Calculated properties

Calculations on cerium phosphate in P6222 (at 600 K) with r²SCAN+U yield a lattice thermal conductivity κ_L of 2.1 W/(m·K), a lattice thermal conductivity κ_pure of isotopically pure material of 2.1 W/(m·K), a lattice thermal conductivity at a grain size of 100 nm of 1.8 W/(m·K), a lattice heat diffusivity of 0.94 mm²/s, a constant-volume heat capacity of 2.27 MJ/(m³ K) and a heat-capacity-weighted anharmonic phonon linewidth as a percentage of frequency of 4.2.

With r²SCAN+U, we obtain for CaTaWO6 in P42nm (at 600 K) a frequency ω at which the normalized cumulative κ_L reaches 50% of 61 cm^-1 and a frequency ω at which the normalized cumulative κ_L reaches 90% of 209 cm^-1.

With r²SCAN+rVV10, we obtain for VAg3Se4 in P-43m a constant-volume specific heat capacity at 298 K of 0.274 J/(g K).

With DFT-r2SCAN, we obtain for Y2BaGe3O10 in P21/m a constant-volume specific heat capacity at 298 K of 0.435 J/(g K).